DFT results

| Formula | Symmetry | System | Method | Result |
|---|---|---|---|---|
| C₂TaTi | P4/mmm, #123 | at 15 GPa | r²SCAN | density of states within about 0.2 eV of the Fermi level 0.263 states/eV per atom; mean Fermi velocity 7.723 10⁵ m/s |
| B2 InPd | - | -3% uniaxial strain along [110] | GGA-PBEsol | volume 17.0 Å³ per atom |
| S₂Se₂SnZr | Pm, #6 | +3.6% biaxial strain in the (100) plane | LDA | energy relative to the unstrained cell 18.94 meV/atom; mean in-plane stress, positive in tension 3.591 GPa |
| Bi₂GeTe₄ | - | 2D sheet, -1% biaxial strain in its plane | GGA-PBEsol | energy relative to the unstrained cell 1.791 meV/atom; mean in-plane stress, positive in tension -1.113 N/m |